Compound, Symmetry, Case, Theory, Remark, Result
a-Al2O3 slab with 7.2 surface OH per nm², -, "reaction O-H* + MoOF4 → O-MoOF3* + HF at a full inhibitor layer of aniline (bound by aniline + OH* → C6H6N* + H2O; 4.5 per nm²), less one molecule per cell,, 1.11 nm² supercell", optB88-vdW//r²SCAN+rVV10, not checked against measurements; one patch of a glass that a learned potential made; other bonds change too; the slab has a lower form, reaction energy (from the separated reactants to the separated products) -0.41 eV
AlH3F* dissociation to AlH2F* + H* at the (0001) surface of ruthenium, -, -, harmonic transition-state theory on r²SCAN+rVV10//rev-vdW-DF2, the same calculation in rev-vdW-DF2 missed its lab check on barriers, "log10 of the forward rate constant in s⁻¹ (200 °C) 12.7; log10 of the forward rate constant in s⁻¹ (300 °C) 12.9; log10 of the forward rate constant in s⁻¹ (400 °C) 13.0; log10 of the backward rate constant in s⁻¹ (300 °C, per site at unit coverages) 13.0"
HfZrO4, No. 7, "platinum substitutional on hafnium, spin magnetic moments of 0 and 1 μB in charge states -2 and -3, respectively, metastable in charge state -3", r2SCAN meta-GGA, one charge is never the lowest (negative U); such values missed their lab check, "relaxation energy (charge -2, from the geometry of charge -3) 1.36 eV; Huang Rhys factor (charge -2, from the geometry of charge -3) 28; effective phonon energy (charge -2, along the -2/-3 configuration coordinate) 44 meV; effective phonon energy (charge -3, along the -2/-3 configuration coordinate) 36 meV"
Al2Ca, Fd-3m, -, r2SCAN meta-GGA, not checked against measurements, Schottky defect formation energy per formula unit (defects far apart) 4.15 eV; antisite pair formation energy (defects far apart) 3.35 eV; Al Frenkel pair formation energy (defects far apart) 4.36 eV; Ca Frenkel pair formation energy (defects far apart) 6.64 eV